DFT results

According to PBEsol + Boltzmann transport with a constant mean free path, Pd4S (P-421c) (r2SCAN structure) (remark: the same calculation in r2SCAN missed its lab check; the mean Hall coefficient's sign depends on the scattering that is assumed) has an ordinary RH (B ∥ a, B → 0, 295 K) of 2.96 ×10⁻¹⁰ m³/C, a low-field ordinary RH (295 K, H ∥ c) of 0.177 ×10⁻¹⁰ m³/C and a direction-averaged ordinary low-field Hall coefficient RH at 295 K (negative for electrons) of 2.04 ×10⁻¹⁰ m³/C.
According to LAK + Boltzmann transport with a constant mean free path, orthorhombic Ca2Cu (Pnma) (r2SCAN structure, axes b < a < c) (remark: the same calculation in r2SCAN missed its lab check; without dispersion, so weakly bound layers or chains may lie too far apart) has an ordinary RH (B ∥ a, B → 0, 295 K) of -1.08 ×10⁻¹⁰ m³/C, an ordinary Hall coefficient R0 at 295 K in a weak field parallel to b (negative for electron-like carriers) of 2.95 ×10⁻¹⁰ m³/C, a low-field ordinary RH (295 K, H ∥ c) of 0.181 ×10⁻¹⁰ m³/C and a direction-averaged ordinary low-field Hall coefficient RH at 295 K (negative for electrons) of 0.684 ×10⁻¹⁰ m³/C.
At the PBEsol + Boltzmann transport with a constant mean free path level, orthorhombic LaPtAl (Pnma) (r2SCAN structure, axes b < a < c) (remark: the same calculation in r2SCAN missed its lab check; the mean Hall coefficient's sign depends on the scattering that is assumed) shows an ordinary RH (B ∥ a, B → 0, 295 K) of -2.71 ×10⁻¹⁰ m³/C, an ordinary Hall coefficient R0 at 295 K in a weak field parallel to b (negative for electron-like carriers) of -11.1 ×10⁻¹⁰ m³/C, a low-field ordinary RH (295 K, H ∥ c) of -0.061 ×10⁻¹⁰ m³/C and a direction-averaged ordinary low-field Hall coefficient RH at 295 K (negative for electrons) of -4.64 ×10⁻¹⁰ m³/C.
According to r²SCAN + Boltzmann transport with electron-phonon scattering, D023 Al3Zr (I4/mmm) (remark: this method missed its lab check on Hall coefficients for a constant mean free path) has an ordinary RH (B ∥ a, B → 0, 295 K) of -3.27 ×10⁻¹⁰ m³/C, a low-field ordinary RH (295 K, H ∥ c) of 1.24 ×10⁻¹⁰ m³/C, a direction-averaged ordinary low-field Hall coefficient RH at 295 K (negative for electrons) of -1.76 ×10⁻¹⁰ m³/C and a 295 K Hall mobility calculated from directional means (phonon scattering only) of 18 cm²/(V s).
At the r²SCAN+SOC + Boltzmann transport with a constant relaxation time level, tetragonal BaNi2As2 (I4/mmm) (r2SCAN structure) (remark: the same calculation in r2SCAN missed its lab check on Hall coefficients for a constant mean free path; a component's sign depends on the scattering that is assumed; so anisotropic that a polycrystal's value can lie far from the mean) shows an ordinary RH (B ∥ a, B → 0, 295 K) of -0.484 ×10⁻¹⁰ m³/C, a low-field ordinary RH (295 K, H ∥ c) of -0.463 ×10⁻¹⁰ m³/C and a direction-averaged ordinary low-field Hall coefficient RH at 295 K (negative for electrons) of -0.477 ×10⁻¹⁰ m³/C.
According to LAK + Boltzmann transport with a constant mean free path, tetragonal La3Ni2B2N3 (I4/mmm) (r2SCAN structure) (remark: the same calculation in r2SCAN missed its lab check; so anisotropic that a polycrystal's value can lie far from the mean) has an ordinary RH (B ∥ a, B → 0, 295 K) of -4.28 ×10⁻¹⁰ m³/C, a low-field ordinary RH (295 K, H ∥ c) of -1.38 ×10⁻¹⁰ m³/C and a direction-averaged ordinary low-field Hall coefficient RH at 295 K (negative for electrons) of -3.31 ×10⁻¹⁰ m³/C.
At the PBEsol + Boltzmann transport with a constant mean free path level, body-centered cubic K (r2SCAN structure) (remark: the same calculation in r2SCAN missed its lab check) shows a 295 K ordinary Hall coeff. (low field, − for electrons, + for holes) of -4.78 ×10⁻¹⁰ m³/C.
According to r²SCAN + Boltzmann transport with a constant relaxation time, rock-salt HgTe (Fm-3m) (r2SCAN structure) (remark: this method missed its lab check on Hall coefficients for a constant mean free path; without dispersion, so weakly bound layers or chains may lie too far apart; the lattice has imaginary phonons at 295 K in one or more functionals; the mean Hall coefficient's sign depends on the scattering that is assumed) has a 295 K ordinary Hall coeff. (low field, − for electrons, + for holes) of -2.44 ×10⁻¹⁰ m³/C.